Computed values

(101)-oriented ZnRh5Mo4 surface in P4/mmm, 5.4 Å thin film
functional: HSE
theoretical band gap: 0.00 eV

V2Mo5 in C2/m
functional: MACE-MPA-0 (machine-learned potential)
remark: without LO-TO splitting
highest zone-center phonon: 279 cm⁻¹

(110)-oriented NiMo4Ta5 surface in P4/mmm, 4.5 Å thin film
functional: GGA-PBEsol
theoretical band gap: 0.00 eV

NiNaAsO4 in P-1, neutral As-site vacancy (VAs), supercell size: 42 atoms
functional: GGA-PBEsol
remark: doubtful: the moment doesn't fit the electron count, so bands are partly filled on this k-mesh
theoretical gap between filled and empty levels: 0.000 eV

(110)-oriented Ag3AuY2 surface in P4mm, 5.2 Å thin film
functional: HSE
density of states within about 0.2 eV of the Fermi level: 0.613 states/eV per atom

Ir6MoTa5 in Cm, dopants close together
functional: r²SCAN
lattice constant a: 9.656 Å
lattice constant b: 5.675 Å
lattice constant c: 13.73 Å
shortest distance between the two Mo atoms: 2.667 Å

Al3CuRh4 in Pmmm, substitutional Li impurity at the Cu site (LiCu), substitution level 1/4
functional: r2SCAN+rVV10
substitution energy: -0.50 eV

V2WTaS8 in Pmm2, substitutional Sb impurity at the vanadium site (Sb_V) (site 1 of 2), substitution level 1/4
functional: r2SCAN+rVV10
density of states within about 0.4 eV of the Fermi level: 0.300 states/eV per atom
spin polarisation near the Fermi level: -15.39 %
largest spin moment on one atom: 1.425 μB

In2ZnTi in P4/mmm, substitutional Ga impurity at the Zn site (GaZn), substitution level 1/8
functional: optB88-vdW
remark: doubtful: it includes the strain energy of another functional's geometry
substitution energy: 0.22 eV

WZr2Hf3Si6C12 in P31m
functional: GGA-PBEsol
density of states within about 0.4 eV of the Fermi level: 0.254 states/eV per atom
energy of mixing from HfZrSi2C4 and HfWSi2C4 in the P3m1 structure: -7.961 meV/atom

(11-20)-oriented TlHgRbCl6 surface in P312, 10.2 Å thin film
functional: GGA-PBEsol
ionization energy: 7.33 eV

VTa3Se10 in Pm
functional: r2SCAN+D3(BJ)
hole mass (harmonic mean over directions): 0.791 m_e
energy of mixing from V2Se5 and Ta2Se5 in the Pmmn structure: 4.195 meV/atom

Hf2SnGeO8 in Cmm2
functional: AM05
theoretical widest gap near the Fermi level: 2.584 eV
theoretical gap between filled and empty levels: 2.584 eV

NiTeS, neutral S-site vacancy (VS) in a sheet, 36-atom host supercell, chemical potentials taken from the elemental phases
functional: GAM
remark: doubtful: it includes the strain energy of another functional's geometry
formation energy: -0.96 eV

ZnAgPd3 in C2/m
functional: SCAN+rVV10
density of states within about 0.4 eV of the Fermi level: 0.428 states/eV per atom

Zr2Si in I4/mcm
functional: HSE03
density of states within about 0.4 eV of the Fermi level: 0.441 states/eV per atom

Ti6C2O in P4_2/mnm, substitutional B impurity at the C site (BC), with 12.5% boron
functional: r²SCAN
density of states within about 0.4 eV of the Fermi level: 0.544 states/eV per atom

Sc5Si3 in P6_3/mcm, substitutional Ca impurity at the Sc site (CaSc) (8-fold site), substitution level 1/30
functional: HSE
density of states within about 0.4 eV of the Fermi level: 0.418 states/eV per atom

Mo2Ti2NbS10 in Cm, neutral S-site vacancy (VS) (site 4 of 10), 30-atom host supercell, chemical potentials taken from the elemental phases
functional: vdW-DF-cx
remark: doubtful: it includes the strain energy of another functional's geometry
formation energy: 2.73 eV

(110)-oriented RuMnNbTi surface in P4mm, 10.7 Å thin film
functional: r²SCAN
surface energy: 2.85 J/m²

kesterite Cu2ZnGeS4 in I-4, Au substituting for Zn, 1 in 4
functional: GGA-PBEsol
substitution energy: 1.95 eV

SnPd7P2Te2 in I4/mmm
functional: HSE
density of states within about 0.4 eV of the Fermi level: 0.303 states/eV per atom

CrCu2Se4, substitutional Ga impurity at the Cu site (GaCu) in a sheet, substitution level 1/8
functional: r²SCAN
electron affinity: 5.18 eV

Mg5SSe4 in Immm, P substituting for S, 1 in 7
functional: AM05
net spin moment of the cell: 1.001 μB
largest spin moment on one atom: 0.228 μB